Simulation summary

At the ωB97M-V//r²SCAN+rVV10 level, HfCp(NMe2)3 adsorbed on dried amorphous SiO2, with strained, exposed Si and 1.4 free OH per nm² (coverage 0.69 per nm², intact) (remark: the same calculation in r2SCAN+rVV10 missed its lab check; partly dissociated, with a bond stretched by over 18%; one small patch, and a learned potential made the glass; the surface is metastable, as it has a lower form) shows an adsorption energy (negative if bound) of -3.77 eV.